Calculated properties

With rVV10, we obtain for rhombohedral Ge3Te4 (space group R-3m, rhombohedral) (lattice fixed to that of Sn3Te4) (remark: without LO-TO splitting) an ω_max(Γ) of 157 cm-1.

With DFT (PBEsol), we obtain for tetragonal CaAu2Si2 (space group I4/mmm, tetragonal) (lattice fixed to that of CaAu2Ge2) (remark: without LO-TO splitting) an ω_max(Γ) of 359 cm-1.

Calculations on triclinic TeSe3O (space group P1, triclinic) (ε_biax = +2% in the (010) plane) with HSE06 hybrid DFT (remark: without LO-TO splitting) yield an ω_max(Γ) of 757 cm-1.

With MACE-MPA-0 (machine-learned potential), we obtain for orthorhombic Ta3Ru4Cu (space group Pmmm, orthorhombic) (+4.5% uniaxial deformation along [001]) (remark: without LO-TO splitting) an ω_max(Γ) of 220 cm-1.

Calculations on tetragonal YRu2Ga2C (space group P4/mmm, tetragonal) with HSE06 hybrid DFT (remark: without LO-TO splitting) yield an ω_max(Γ) of 498 cm-1.

Calculations on trigonal selenium (space group P3121, trigonal) (shear strain of +3.38% between the [0001] and [1-100] directions) with PET-MAD-S 1.6+D3(BJ) (machine-learned potential) (remark: without LO-TO splitting) yield an ω_max(Γ) of 221 cm-1. When unstrained Se (trigonal selenium, P3121) is measured, the highest zone-centre phonon is 237 cm⁻¹ (single crystal, A1, Raman).

Calculations on rhombohedral In3GaAsBi3 (space group R3m, rhombohedral) with DFT-LDA (remark: without LO-TO splitting) yield an ω_max(Γ) of 203 cm-1.

With r2SCAN meta-GGA, we obtain for monoclinic NbW3Al4 (space group Pm, monoclinic) (lattice fixed to that of Ti3NbAl4) (remark: without LO-TO splitting) an ω_max(Γ) of 378 cm-1.

With r2SCAN meta-GGA, we obtain for trigonal Ag2In2Sb (space group P-3m1, trigonal) (remark: without LO-TO splitting) an ω_max(Γ) of 122 cm-1.

Calculations on tetragonal Ti2CuGe (space group P4/mmm, tetragonal) (ε_biax = -0.5% in the (001) plane) with optB88-vdW (remark: without LO-TO splitting) yield an ω_max(Γ) of 301 cm-1.

Calculations on tetragonal MgBaSi (space group P4/nmm, tetragonal) with DFT (PBEsol) (remark: without LO-TO splitting) yield an ω_max(Γ) of 303 cm-1.

With PET-OMAD-S (machine-learned potential), we obtain for HfRu2Ge (space group Fm-3m) (remark: without LO-TO splitting) an ω_max(Γ) of 233 cm-1.